DFT results

Crystal	System	Theory	Remark	Result
(101) surface of α-cristobalite SiO2 with a single-silanol density of 4.9 nm⁻²	N atom (in C6H19N3OTa; bonded to 2 C and Ta; N-C 1.45 to 1.46 Å, N-Ta 2.00 Å) of the adsorbed product of the step O-Ta(NMe2)4* + H2O → O-Ta(NMe2)3(OH)* + HNMe2 (earlier: Ta(NMe2)5 binds at O-H and loses NMe2 as HNMe2), coverage 0.61 per nm²	HSE06 ΔSCF on r²SCAN+rVV10 geometries	not checked against measurements; the product may have lower forms	core-level N 1s binding-energy shift (relative to N bonded to 2 C and Ta in gaseous Ta(NMe2)5, the mean over its unlike such atoms) 0.75 eV
beta-trisilicon tetranitride	Si_N-H_i, charge 0, on the N site with 3 Si at 1.73 to 1.74 Å, atom: N with 3 Si at 1.76 Å, 4.7 Å from the defect	HSE06 ΔSCF on r²SCAN geometries	such values missed their lab check	N 1s BE shift referenced to the same crystallographic site in the pristine host 0.35 eV; N 1s binding energy minus its site-averaged value in the defect-free lattice 0.45 eV